DFT results

| Compound | Case | Method | Remark | Result |
|---|---|---|---|---|
| amorphous In-Ga mixed oxide with a molar In-to-Ga ratio of 1:2 | In atom (neighbours O at 2.12, 2.15, 2.17, 2.19, 2.29 and 2.31 Å; nearest metal Ga at 3.15 Å), defect-free, quenched sample 3 | LAK ΔSCF on r2SCAN geometries | not checked against measurements; a learned potential made the glass | indium 3d core-level binding energy minus its mean value in the film without defects 0.20 eV |
| amorphous In-Ga-Zn oxide (In:Ga:Zn = 2:3:1) | O atom (bonded to 3 Ga; 3.21 Å from the defect) at interstitial H (charge -1; as H on metal; nearest metals Zn at 1.6 Å, Ga at 1.7 Å, Ga at 3.2 Å, Ga at 3.5 Å and Zn at 3.6 Å) | r²SCAN | not checked against measurements; a learned potential made the glass; usually not the lowest form at this charge; without the cell's charged background, about 0.2 eV higher per unit of positive charge; with the core hole its sign may differ | initial-state O 1s binding energy relative to the average for oxygen in the defect-free film -0.11 eV; initial-state O 1s core-level shift (CLS) from the same atom's binding energy in the pristine structure -0.35 eV |